Computed values

As2Se3 in C2/m, Nb on As's site, on the 4i site with 6 Se neighbours at a mean 2.68 Å by DD-RSH-CAM => distance between Nb and its nearest neighbor Se in the +2 charge state 2.42 angstrom, Nb dopant offset from the lattice site at q = +2 0.01 angstrom, distance between Nb and its nearest neighbor Se in the +1 charge state 2.53 angstrom, Nb dopant offset from the lattice site at q = +1 0.10 angstrom, distance between Nb and its nearest neighbor Se in the 0 charge state 2.62 angstrom, Nb dopant offset from the lattice site at q = 0 0.15 angstrom